First-principles data

| crystal | space group | case | theory | remark | result |
|---|---|---|---|---|---|
| GaN | P63mc | recoiling Ga atom, wurtzite structure, bonded to 4 N, 192-atom cell at 0 K, kicked about 3° off [0001], 3° from pointing at a bonded neighbour, on a line that passes 0.1 Å from the N atom 1.9 Å ahead, one trajectory after a recoil of 42.8 eV | r²SCAN molecular dynamics | - | time to peak potential energy 76.3 fs; distance of the primary knock-on atom (PKA) from its initial position when the potential energy is highest 1.97 Å; minimum Ga–Ga distance reached in the cell 1.98 Å; closest approach between any gallium atom and any nitrogen atom in the cell 1.25 Å; minimum N–N distance reached in the cell 1.36 Å |
| InGaAs₂ | - | gallium recoil atom, CuAu-ordered ZB, knock-on atom with 4 As neighbours, 144-atom box at 0 K, near-[001] recoil (≈3° off), 55° off the nearest bond, undeflected path passing 1.9 Å from the As atom 4.6 Å ahead, single 14.3 eV recoil run | r²SCAN molecular dynamics | - | time to peak potential energy 205.8 fs; distance of the primary knock-on atom (PKA) from its initial position when the potential energy is highest 4.44 Å; minimum As–As distance reached in the cell 3.03 Å; closest approach between any arsenic atom and any gallium atom in the cell 2.09 Å; closest approach between any arsenic atom and any indium atom in the cell 2.48 Å; minimum Ga–Ga distance reached in the cell 2.02 Å |
| GaP | No. 216 | phosphorus recoil atom, individual trajectory, 144-atom cell, T = 0 K, struck atom bound to 4 Ga atoms and given 13.1 eV of kinetic energy, directed about 3° from [100] and 52° from the direction of a bonding partner, Ga atom 4.2 Å forward along the recoil axis at a lateral offset of 1.8 Å | r²SCAN molecular dynamics | - | time to peak potential energy 78.6 fs; distance of the primary knock-on atom (PKA) from its initial position when the potential energy is highest 3.34 Å; minimum Ga–Ga distance reached in the cell 2.51 Å; closest approach between any gallium atom and any phosphorus atom in the cell 1.95 Å; minimum P–P distance reached in the cell 2.01 Å |
| GaSb | No. 216 | gallium recoil atom, PKA coordinated by 4 Sb, 144-atom supercell, 0 K, recoil direction [-1 -0.72 0.65], 11° from the direction to a bonded neighbor, impact parameter 0.5 Å with the Sb atom 2.6 Å ahead, single trajectory, PKA energy 15.7 eV | r²SCAN molecular dynamics | the pseudopotentials are a few % off in the closest collision | time to peak potential energy 236.8 fs; distance of the primary knock-on atom (PKA) from its initial position when the potential energy is highest 2.13 Å; minimum Ga–Ga distance reached in the cell 2.13 Å; closest approach between any gallium atom and any antimony atom in the cell 1.74 Å; minimum Sb–Sb distance reached in the cell 2.52 Å |
| WSe2 | - | recoiling W atom, 2H polytype, bonded to 6 Se, 150-atom cell at 0 K, at r2SCAN+rVV10's lattice, kicked about 3° off the line of one of its bonds, towards that neighbour, 3° from pointing at a bonded neighbour, 131° from the c axis, on a line that passes 0.1 Å from the Se atom 2.5 Å ahead, one trajectory after a recoil of 17.2 eV | r²SCAN molecular dynamics | - | time to peak potential energy 111.9 fs; distance of the primary knock-on atom (PKA) from its initial position when the potential energy is highest 1.60 Å; minimum Se–Se distance reached in the cell 2.12 Å; closest approach between any selenium atom and any tungsten atom in the cell 1.90 Å; minimum W–W distance reached in the cell 2.49 Å |
| AlAs | No. 216 | aluminum recoil atom, primary knock-on atom with 4 bonds to As, initial kinetic energy 9.95 eV, directed along [0.34 0.92 -1], 49° from head-on with a bonded neighbor, aimed 1.0 Å wide of the Al atom 3.9 Å ahead, one 144-atom simulation at 0 K | r²SCAN molecular dynamics | - | time to peak potential energy 139.2 fs; distance of the primary knock-on atom (PKA) from its initial position when the potential energy is highest 4.82 Å; minimum Al–Al distance reached in the cell 2.46 Å; closest approach between any aluminum atom and any arsenic atom in the cell 2.02 Å; minimum As–As distance reached in the cell 3.21 Å |
| Sb₂Te₃ | - | tellurium recoil atom, tetradymite structure, PKA bonded to 3 Sb, 140-atom supercell at 0 K, r2SCAN+rVV10 lattice, recoil along [0.09 0.91 -1 0.08], 16° from the nearest bond direction, impact parameter 0.8 Å with the Sb atom 2.9 Å ahead, single trajectory at 17.2 eV recoil energy | r²SCAN molecular dynamics | - | time to peak potential energy 129.5 fs; distance of the primary knock-on atom (PKA) from its initial position when the potential energy is highest 2.34 Å; minimum Sb–Sb distance reached in the cell 3.18 Å; closest approach between any antimony atom and any tellurium atom in the cell 2.00 Å; minimum Te–Te distance reached in the cell 2.52 Å |